Compound & Symmetry & Theory & Elastic constant (C11) [GPa] & Elastic constant (C12) [GPa] & Elastic constant (C13) [GPa] & Elastic constant (C33) [GPa] & Elastic constant (C44) [GPa] & Elastic constant (C14) [GPa] \\
\hline
Mg₄Bi₂O₉ & P3̄c1, trigonal & DFT-r2SCAN & 255 & 103 & 78.2 & 240 & 73.6 & 8.2 \\